Computed values

## C14H15Br2NO (P-1)
r2SCAN+rVV10 results
magnitude of the N quadrupole coupling constant: 4.21 MHz
highest ν_NQR(N): 3.30 MHz

## C₂₂H₁₈CuN₂O₁₈Yb₂ (P-1)
r2SCAN+rVV10 results
magnitude of the Cu quadrupole coupling constant: 48.5 MHz
highest ν_NQR(Cu): 25.2 MHz

## RbBe₂InF₈ (C2/m)
r2SCAN results
magnitude of the Be quadrupole coupling constant: 0.566 MHz
highest ν_NQR(Be): 0.284 MHz
EFG tensor eigenvalue V_zz for In: -2.29 ×10²¹ V/m²
In-site field-gradient asymmetry parameter: 0.63
magnitude of the In quadrupole coupling constant: 42.8 MHz
highest ν_NQR(In): 6.89 MHz

## LaRu₃Ga₂ (P6/mmm)
r2SCAN results
magnitude of the Ru quadrupole coupling constant: 75.3 MHz
highest ν_NQR(Ru): 22.6 MHz
EFG tensor eigenvalue V_zz for Ga: -10.6 ×10²¹ V/m²
Ga-site field-gradient asymmetry parameter: 0.00
magnitude of the Ga quadrupole coupling constant: 43.9 MHz
highest ν_NQR(Ga): 22.0 MHz

## AlB2-type ZrB2 (P6/mmm)
r2SCAN results
magnitude of the B quadrupole coupling constant: 0.090 MHz
highest ν_NQR(B): 0.045 MHz

## CaCrP₂O₇ (P-1)
r2SCAN+U results
magnitude of the Cr quadrupole coupling constant: 4.83 MHz
highest ν_NQR(Cr): 2.54 MHz

## cobaltous hydroxide (C2/m)
r2SCAN+U+rVV10 results
magnitude of the O quadrupole coupling constant: 7.14 MHz
highest ν_NQR(O): 2.14 MHz
EFG tensor eigenvalue V_zz for H: 4.26 ×10²¹ V/m²
H-site field-gradient asymmetry parameter: 0.00
magnitude of the H quadrupole coupling constant: 0.295 MHz
highest ν_NQR(H): 0.221 MHz

## Sc₂Pd₃Si (P6₃/mmc)
r2SCAN results
magnitude of the Pd quadrupole coupling constant: 106 MHz
highest ν_NQR(Pd): 31.6 MHz
EFG tensor eigenvalue V_zz for Si: -0.97 ×10²¹ V/m²
Si-site field-gradient asymmetry parameter: 0.00

## Ag₇S₂ClF₂ (Imm2)
r2SCAN results
magnitude of the Cl quadrupole coupling constant: 1.60 MHz
highest ν_NQR(Cl): 0.804 MHz
EFG tensor eigenvalue V_zz for F: -1.25 ×10²¹ V/m²
F-site field-gradient asymmetry parameter: 0.18

## BaSrCaMg (P4mm)
r2SCAN results
magnitude of the Sr quadrupole coupling constant: 6.46 MHz
highest ν_NQR(Sr): 1.08 MHz
EFG tensor eigenvalue V_zz for Ca: 0.10 ×10²¹ V/m²
Ca-site field-gradient asymmetry parameter: 0.00
magnitude of the Ca quadrupole coupling constant: 0.097 MHz
highest ν_NQR(Ca): 0.021 MHz

## K₂NiVSe₄ (Fddd)
r2SCAN+rVV10 results
magnitude of the Ni quadrupole coupling constant: 50.3 MHz
highest ν_NQR(Ni): 25.3 MHz
EFG tensor eigenvalue V_zz for V: -3.02 ×10²¹ V/m²
V-site field-gradient asymmetry parameter: 0.21
magnitude of the V quadrupole coupling constant: 3.80 MHz
highest ν_NQR(V): 0.811 MHz

## C₁₁H₁₄N₂O₂ (C2/c)
r2SCAN+rVV10 results
magnitude of the N quadrupole coupling constant: 3.80 MHz
highest ν_NQR(N): 2.89 MHz